DFT results

Pd3In (Pm-3m) by sX-LDA -> mean atomic volume 15.4 Å^3/atom
CdRhNiIn (F-43m) by hybrid DFT (HSE06) -> mean atomic volume 15.7 Å^3/atom
TiAgZnSn (P4mm) by hybrid DFT (HSE06) -> mean atomic volume 18.1 Å^3/atom
chalcopyrite CuBSe2, under uniaxial strain of -1.5% in the [110] direction by DFT-PBEsol -> mean atomic volume 16.4 Å^3/atom